Q: What does r2SCAN give for TaNb in Pm-3m?
A: The r2SCAN electron-phonon resistivity at 300 K in the lowest-resistivity direction is 16.39 uOhm cm, the r2SCAN electrical resistivity anisotropy ratio (max/min) is 1.00, the phonon-limited resistivity at 77 K from the Ziman formula (r2SCAN) is 2.94 uOhm cm, the r2SCAN relative temperature coefficient of the electron-phonon resistivity, d(ln ρ)/dT, at 300 K is 0.353 % per K, the τ_Drude (300 K, r2SCAN) is 3.7 fs and the intraband plasma energy at the r2SCAN level is 9.01 eV.

Q: What does r2SCAN give for Li₃Rh₄As in R3̄m?
A: The r2SCAN electron-phonon resistivity at 300 K in the lowest-resistivity direction is 13.68 uOhm cm, the r2SCAN electrical resistivity anisotropy ratio (max/min) is 1.10, the phonon-limited resistivity at 77 K from the Ziman formula (r2SCAN) is 2.73 uOhm cm, the r2SCAN relative temperature coefficient of the electron-phonon resistivity, d(ln ρ)/dT, at 300 K is 0.354 % per K, the τ_Drude (300 K, r2SCAN) is 9.9 fs and the intraband plasma energy at the r2SCAN level is 5.91 eV.